Simulation summary

Compound; Space group; System; Method; Remark; Result
monoclinic zirconia; P2_1/c; La_Zr, charge 0, spin 1/2, about C1 symmetry, nucleus: Zr with 7 O at 2.06 to 2.26 Å, 6.83 Å from the atom with the most spin; DD-PBE0 on HSE06 geometries; a lower, rearranged state exists; "⁹¹Zr quadrupole coupling constant CQ -22.2 MHz; net spin within the atom's Voronoi cell 0.000 electrons"
ordered Hf0.5Zr0.5O2; Pc; Al_Zr, polar orthorhombic phase, Hf and Zr in alternate (001) planes, charge +1, spin 1, about C1 symmetry, nucleus: Zr with 7 O at 2.00 to 2.51 Å, 2.51 Å from the atom with the most spin; hybrid DFT (HSE06); a lower, rearranged state exists; "⁹¹Zr quadrupole coupling constant CQ -40.0 MHz; EFG asymmetry (Vxx − Vyy)/Vzz 0.68; net spin within the atom's Voronoi cell -0.007 electrons; net s-electron spin within the atom's projector augmented-wave sphere -0.001 electrons; d-projected spin magnetization within the atom's PAW sphere -0.005 electrons"
zirconium silicate (ZrSiO4); I4_1/amd; V_Si, charge -1, spin 1/2, about C1 symmetry, nucleus: Zr with 8 O at 1.95 to 2.37 Å, 4.3 Å from the atom with the most spin; PBEsol on HSE06 geometries; the state is in doubt; "⁹¹Zr quadrupole coupling constant CQ -44.2 MHz; net spin within the atom's Voronoi cell 0.004 electrons"
alpha-quartz SiO2; P3221; Zr on Si's site next to a vacancy of O, charge -1, spin 1/2, about C1 symmetry, nucleus: Zr with 3 O at 1.98 to 2.01 Å, part of the defect and with the most spin; DD-PBE0 on HSE06 geometries; not checked against measurements; ⁹¹Zr quadrupole coupling constant CQ 39.7 MHz
α-Al2O3; R-3c; Zr on Al's site, charge 0, spin 1/2, about C1 symmetry, nucleus: Zr with 6 O at 1.99 to 2.19 Å, part of the defect and with the most spin; r²SCAN on HSE06 geometries; not checked against measurements; ⁹¹Zr quadrupole coupling constant CQ -49.4 MHz